| Compound | Space group | System | Functional | Remark | Result |
|---|---|---|---|---|---|
| hydroxylated α-Al2O3(0001), with 5.1 terminal OH and 5.1 bridging OH per nm² | - | reaction O-H* + HfCl4 → O-HfCl3* + HCl (first ligand exchange), 1.37 nm² cell | RPBE//r²SCAN+rVV10 | r2SCAN+rVV10 missed its lab check on barriers; a higher saddle may lie on the way; other bonds change too | activation barrier (from the adsorbed state) 2.34 eV; overall barrier (largest rise from any state to a later one, desorption included) 2.34 eV |
| bare Cu(100) | - | ordered monolayer of the phosphonic acid C18H39O3P (R-PO(OH)2 → RPO3* + H2, R = octadecyl), 4.51 molecules per nm², 2 per cell | rev-vdW-DF2 | this kind of calculation missed its lab check | monolayer thickness (from the uncoated surface's top atom to the molecules', not counting H) 21.2 Å |
| MoP | P-6m2 | Cu(P) center | DFT-r2SCAN | not checked against measurements | solution energy (against bulk Cu and bulk P) 2.71 eV |
| gaseous Ir(acac)(cod) | - | 10 Pa in 100 Pa of N2, acac: acetylacetonate, cod: 1,5-cyclooctadiene | unimolecular rate theory on ωB97M-V//PBE0-D3(BJ) | this method missed its lab check on main-group rates; faster routes may be missing | log10 of an upper bound on the total one-step unimolecular decomposition rate in s⁻¹ (100 °C) -22.8; log10 of an upper bound on the total one-step unimolecular decomposition rate in s⁻¹ (200 °C) -13.4; log10 of an upper bound on the total one-step unimolecular decomposition rate in s⁻¹ (300 °C) -7.2; log10 of an upper bound on the total one-step unimolecular decomposition rate in s⁻¹ (400 °C) -2.9; temperature at which an upper bound on the total one-step unimolecular decomposition rate reaches 0.01 s⁻¹ 425 °C |
| amorphous In-Ga-Zn-O (In:Ga:Zn = 3:1:2) | - | O atom (bonded to 3 In and 1 Zn; 2.71 Å from the defect) at an O vacancy holding one H (charge +1; as H on metal; the missing O was bonded to 3 In; nearest metals In at 2.0 Å, In at 2.3 Å, In at 2.5 Å, Zn at 3.6 Å and In at 3.7 Å) | DFT-r2SCAN | not checked against measurements; a learned potential made the glass; without the cell's charged background, about 0.2 eV higher per unit of positive charge; with the core hole its sign may differ | initial-state O 1s binding-energy shift (relative to its element's mean in the defect-free film) 0.28 eV; initial-state O 1s binding-energy shift (relative to the same atom without the defect) 0.55 eV |
| isolated system of one neutral niobium atom and one neutral barium atom | - | unrestricted formalism, lowest electronic state obtained | scalar-relativistic LDA | unlike r2SCAN's | net number of unpaired spins (2.2 Å apart) 1 |
| interstitial Mo in amorphous Ru70Ta30 | - | relaxed from the largest voids, site-averaged | DFT-r2SCAN | this method missed its lab check; a learned potential made the glass; a lower path may be missing; single hops understate the barrier to diffusion | barrier of the easiest single hop 1.97 eV |
| polar orthorhombic (Pca21) ZrO2 with Ga on 6.25% of the cation sites and Nb on 6.25% of the cation sites | - | zero stress, one Zr28Ga2Nb2O64 special quasirandom structure (SQS) | r²SCAN+rVV10 | - | density 6.031 g/cm³; effective polar phonon frequency 297 cm-1 |
| NH2 on a-HfO2 with 6.7 F per nm² | - | associative (non-dissociative) adsorption at 0.84 nm⁻² | r²SCAN+rVV10 | one small patch, and a learned potential made the glass; the surface is metastable, as it has a lower form; a bond of the surface opens | shortest bond from adsorbate N to surface Hf 2.31 Å; largest change in N-H bond length on adsorption -0.006 Å |
| A-type La2O3 | - | V(O) center, charge -1, spin 1/2, on the O site with 6 La at a mean 2.73 Å, about C3v symmetry, nucleus: O with 4 La at 2.35 to 2.45 Å, 4.63 Å from the atom with the most spin, mean of 3 alike | DFT-HSE06 | this charge is never the stable one; the defect's images may have set the spin's place | principal ¹⁷O hyperfine value (smallest in size) -1.67 MHz; principal ¹⁷O hyperfine value (middle in size) -1.70 MHz; principal ¹⁷O hyperfine value (largest in size) -2.31 MHz; core-polarization part of the isotropic ¹⁷O hyperfine coupling -0.03 MHz |
| InGaZnO4 (amorphous) | - | Ga atom (neighbours O at 1.86, 1.88 and 1.89 Å; H at 1.56 Å; nearest metal Ga at 3.05 Å; 1.56 Å from the defect) at an O vacancy holding two H (charge +1; as one H on metal and a hydroxyl; the missing O was bonded to 1 In and 2 Ga; nearest metals Ga at 2.0 Å, Ga at 2.2 Å, In at 2.3 Å, Zn at 2.9 Å and Zn at 3.0 Å) | DFT-r2SCAN | a learned potential made the glass; it may ionize in a larger cell; this form is never the stable one in HSE06 | net s spin on the atom (in its PAW sphere) 0.008 electrons; net p spin on the atom (in its PAW sphere) 0.010 electrons; net d spin on the atom (in its PAW sphere) 0.001 electrons |
| gas-phase dissociative ionization e⁻ + MoCp(NO) → Mo(NO) + Cp⁺ + 2 e⁻ | - | - | PBE0-D3(BJ)//ωB97X-D3(BJ) | not checked against measurements; a ground state's spin is unsure | thermochemical threshold energy at 0 K 11.75 eV |
| NH2-terminated AlN(0001) with NH3 replacing NH2 on one in four of the top Al atoms | - | F atom (no bond to the surface; accepting 3 H bonds from N) of reacted XeF2 (split into Xe (with no bond to the surface), F (with no bond to the surface) and F (on Al)), adsorbed at an areal density of 1.00/nm² | r²SCAN on r²SCAN+rVV10 geometries | the slab has an unscreened polarization field; other products may be lower | Bader charge of F (ground state) -0.81 e; Bader charge of F (with the core hole, counting its charge) -0.01 e; adsorbate's gain of Bader electrons with the core hole (which overstates the charge transfer) 0.19 |
| gas-phase dissociative electron attachment e⁻ + CoMe(CO)3 → CoMe(CO)2⁻ + CO | - | - | B2GP-PLYP-D3(BJ)//ωB97X-D3(BJ) | not checked against measurements; the double hybrid and the other functionals disagree; a ground state's spin is unsure | thermochemical threshold energy at 0 K 1.27 eV |
| amorphous In-Zn oxide (In:Zn = 5:1) | - | In atom (bonded to 5 O; 2.29 Å from the defect) at an O vacancy (charge +2; the missing O was bonded to 4 In; nearest metals In at 2.3 Å, In at 2.5 Å, In at 2.6 Å, In at 2.7 Å and Zn at 3.2 Å) | DFT-r2SCAN | such values missed their lab check, which had only other elements; a learned potential made the glass | quadrupole coupling C_Q of ¹¹⁵In 312 MHz; field-gradient asymmetry η 0.44 |
| the reaction TaCl5(g) + 9/2 SiH3CH3(g) → TaSi2(s) + 5/2 SiCl2(g) + 27/4 H2(g) + 9/2 CH3(g) | - | - | optB88-vdW//rev-vdW-DF2 | this method missed its lab check, putting depositions too far uphill | electronic reaction energy 12.06 eV; reaction free energy with each gas at 1 bar (200 °C) 6.11 eV; reaction free energy with each gas at 1 bar (300 °C) 5.05 eV; reaction free energy with each gas at 1 bar (400 °C) 3.97 eV |